DFT results

We ran r2SCAN and HSE06 on orthorhombic Gd$_5$La$_3$O$_{12}$ (No. 24) (remark: signs depend on the cell's orientation) and found that its piezoelectric modulus e$_{14}$ is -0.02 C m⁻², its piezoelectric modulus e$_{25}$ is 0.00 C m⁻² and its piezoelectric modulus e$_{36}$ is -0.02 C m⁻².
When free carriers (electrons) in rhombohedral CN$_2$OSr$_2$ (No. 166) is calculated with r2SCAN + SOC, the Seebeck coefficient S at T = 300 K and doping concentration 1e+18 cm⁻³ is -584 μV K⁻¹, the Seebeck coefficient S at T = 300 K and doping concentration 1e+19 cm⁻³ is -387 μV K⁻¹, the Seebeck coefficient S at T = 300 K and doping concentration 1e+20 cm⁻³ is -200 μV K⁻¹ and the Seebeck coefficient S at T = 300 K and doping concentration 1e+21 cm⁻³ is -67 μV K⁻¹.